DFT results

Ga3Nb3N8 (space group Pm), -1% biaxial strain in the (100) plane / DFT-PBE / longest center-to-vertex distance in the Ga coordination polyhedron: 2.015 Å / ε_⊥ (normal to the (100) plane): 0.957 %
Au3Ga3Sn2 (space group Pmm2) / DFT-PBE / N(E) within ~0.2 eV of E_F: 0.475 states/eV per atom
BaAg2ZrTe4 (space group Cmm2) / DFT-r2SCAN / lowest zone-center optical phonon frequency (negative if imaginary): 27.41 cm^-1
ZnGeO3 (space group C2/c), +3.6% uniaxial strain along [001], other dimensions held / DFT-PBE / average electron effective mass: 0.28 m_e